Calculated properties

[r2SCAN] a-Al2O3/a-In3GaZn2O8 interface with a nearby oxygen vacancy, at a depth of 0.4 Å in amorphous Al2O3 from interface 2, with 2 Al and 2 Zn nearest neighbors (remark: one site in one model; one charge is only metastable; the same calculation in HSE06 missed its lab check): (+1/0) charge transition level above the VBM of amorphous In3GaZn2O8 = 1.32 eV
[r2SCAN] a-HfO2/a-In3GaZn2O8 interface with a nearby oxygen vacancy, at a depth of 1.1 Å in amorphous HfO2 from interface 1, with 2 Hf and 1 Zn nearest neighbors (remark: one site in one model; one charge is only metastable; a lower structure may be missing; the same calculation in HSE06 missed its lab check): (+2/0) charge transition level above the VBM of amorphous In3GaZn2O8 = 2.01 eV